{"formula": "ZrN", "sg": "Fm3̄m, No. 225", "case": "F interstitial migration, highest saddle point along the three-dimensional migration path, F adjacent to 2 Zr and 2 N", "xc": "r2SCAN meta-GGA", "minimum F-Zr distance [Å]": 1.98, "minimum F-N distance [Å]": 2.12, "distance from F to the nearest ideal Zr lattice site [Å]": 1.62, "jump length of F [Å]": 2.29}